Simulation summary

According to r²SCAN+rVV10, C14H38N4NiO10 (P-1) has a mean Bader charge (N) of -1.12 e, a mean Bader charge (H) of 0.26 e, a mean Bader charge (Ni) of 1.22 e, a mean Bader charge (C) of 0.43 e and a mean Bader charge (O) of -1.28 e.

At the r²SCAN+rVV10 level, C16H22Fe3N2O20P4 (P-1) shows a mean Bader charge (N) of -1.35 e, a mean Bader charge (H) of 0.35 e, a mean Bader charge (Fe) of 1.54 e, a mean Bader charge (C) of 0.26 e, a mean Bader charge (P) of 3.61 e and a mean Bader charge (O) of -1.40 e.